Calculated properties

HSE06@PBE gives the (110) surface of zinc-blende InP (F-43m) (6.3 Å film) a computed energy gap of 1.33 eV. Measurements on bulk InP (F-43m) find a band gap of 1.35 eV (300 K).
GGA-PBE predicts that a gallium atom occupying a boron lattice site in Sc3BIn (R-3m, rhombohedral) (1 in 7) (remark: doubtful: the average over energy may be far from the value at the Fermi level itself, and can even change the other way) has a density of states N(E) averaged over approximately EF ± 0.4 eV of 0.822 states/eV per atom.